Computed values

Within PBE+SOC, a two-dimensional crystal of MoSe$_2$ (two layers, turned 180°, Se over Se) is found to have a calculated minimum direct energy gap of 1.465 eV.
A sheet of InGaS2 (two layers, parallel, S over a hollow) was studied in r2SCAN+D3(BJ), where its calculated minimum direct energy gap equals 1.921 eV.
A two-dimensional crystal of Sc$_2$CdSe$_4$ (two layers, turned 180°, Se over Sc) was studied in HSE03, where its calculated minimum direct energy gap equals 1.776 eV.
Within HSEsol, a two-dimensional crystal of PbI$_2$ (two layers, turned 180°, I over a deeper I) is found to have a calculated minimum direct energy gap of 3.144 eV.
A two-dimensional crystal of ZrS$_2$ (two layers, parallel, S over Zr) was studied in LDA (VWN), where its calculated minimum direct energy gap equals 1.532 eV.
A sheet of SnS2 (two layers, parallel, S over S) was studied in HSE06@PBE, where its calculated minimum direct energy gap equals 2.562 eV.
A two-dimensional crystal of WSTe (two layers, turned 180°, S over W) was studied in HSE06@PBE (remark: doubtful: the smearing may have much effect on the result), where its calculated minimum direct energy gap equals 1.183 eV.
A two-dimensional crystal of BiSbSe$_3$ (two layers, turned 180°, Se over Sb) was studied in r2SCAN+rVV10, where its calculated minimum direct energy gap equals 0.606 eV.
Within rSCAN, a two-dimensional crystal of MoS$_2$ is found to have a calculated minimum direct energy gap of 1.886 eV.
A sheet of AsSbSe2Te (two layers, parallel, Se over Se) was studied in vdW-DF-cx, where its calculated minimum direct energy gap equals 0.506 eV.
A two-dimensional crystal of InSe (two layers, parallel, Se over In) was studied in hybrid DFT (HSE06), where its calculated minimum direct energy gap equals 1.865 eV.
A two-dimensional crystal of PtO$_2$ (two layers, parallel, O over O) was studied in DFT (PBE), where its calculated minimum direct energy gap equals 1.991 eV.
A sheet of PtS2 (two layers, parallel, S over S) was studied in PBE+D3(BJ), where its calculated minimum direct energy gap equals 1.494 eV.
Within hybrid DFT (HSE06), a two-dimensional crystal of InS is found to have a calculated minimum direct energy gap of 2.858 eV.
A sheet of WSe2 (two layers, parallel, Se over Se) was studied in hybrid DFT (HSE06) (remark: doubtful: the step to a band edge, which was taken from another method's bands, may not hold here), where its calculated minimum direct energy gap equals 2.213 eV.
A sheet of HfSe2 (two layers, parallel, Se over Hf) was studied in DFT (LDA), where its calculated minimum direct energy gap equals 1.369 eV.
A two-dimensional crystal of ordered In$_{0.5}$Ga$_{0.5}$Te (two layers, parallel, Te over Te) was studied in PBE0+D3(BJ)-ATM, where its calculated minimum direct energy gap equals 2.523 eV.
A sheet of BiSbTe3 was studied in HSE06@PBE, where its calculated minimum direct energy gap equals 1.417 eV.
Within HSEsol, a two-dimensional crystal of PtSe$_2$ (two layers, parallel, Se over a deeper Se) is found to have a calculated minimum direct energy gap of 1.276 eV.
Within PBE+D3(BJ), a sheet of Al2SeS (two layers, turned 180°, Se over S) is found to have a calculated minimum direct energy gap of 2.509 eV.
Within hybrid DFT (HSE06), a sheet of GaSe (two layers, turned 180°, Se over a hollow) is found to have a calculated minimum direct energy gap of 2.484 eV.
Within HSE06@PBE, a two-dimensional crystal of CaCl$_2$ (two layers, parallel, Cl over Cl) is found to have a calculated minimum direct energy gap of 7.352 eV.
A sheet of CdInAlS4 (two layers, turned 180°, S over a deeper S) was studied in HSE06@PBE, where its calculated minimum direct energy gap equals 1.874 eV.
Within PBE+D3(BJ), a two-dimensional crystal of WS$_2$ is found to have a calculated minimum direct energy gap of 1.927 eV.
Within hybrid DFT (HSE06), a sheet of WSSe (two layers, turned 180°, S over a hollow) is found to have a calculated minimum direct energy gap of 1.683 eV.
Within HSE06+D3(BJ), a two-dimensional crystal of GaS (two layers, turned 180°, S over a hollow) is found to have a calculated minimum direct energy gap of 3.123 eV.
Within HSE03, a two-dimensional crystal of Ge$_2$SbScSe$_5$ is found to have a calculated minimum direct energy gap of 0.934 eV.
Within r2SCAN+rVV10, a sheet of ScSbTe3 (two layers, turned 180°, Te over Sb) (remark: doubtful: the gap is so narrow that the bands may be crossed or inverted) is found to have a calculated minimum direct energy gap of 0.047 eV.
A two-dimensional crystal of CuI (two layers, parallel, I over Cu) was studied in HSE03, where its calculated minimum direct energy gap equals 2.889 eV.
A two-dimensional crystal of SnSiCS was studied in HSE03, where its calculated minimum direct energy gap equals 1.374 eV.
Within hybrid DFT (HSE06), a two-dimensional crystal of ordered GaTe$_{0.5}$Se$_{0.5}$ (two layers, turned 180°, Te over a hollow) is found to have a calculated minimum direct energy gap of 1.683 eV.
A two-dimensional crystal of ordered HfNI$_{0.5}$Br$_{0.5}$ (two layers, turned 180°, I over Hf) was studied in r2SCAN+rVV10, where its calculated minimum direct energy gap equals 2.190 eV.